We ran HSE06 on the vacancy-Sn pair (VN–SnGa) in hexagonal GaN (charge +1, spin 1/2, about C1 symmetry, nucleus: Ga with 4 N at 1.94 to 1.96 Å, 5.18 Å from the atom with the most spin) and found that its nuclear quadrupole coupling constant (NQCC) of gallium-69 is 7.91 MHz, its asymmetry of the EFG tensor is 0.69, its net unpaired spin inside the atomic Voronoi polyhedron is 0.008 electrons, its l = 0 projected spin population in the atom's PAW sphere is 0.003 electrons, its net p-electron spin within the atom's projector augmented-wave sphere is 0.005 electrons and its integrated d spin density inside the atomic PAW sphere is 0.001 electrons.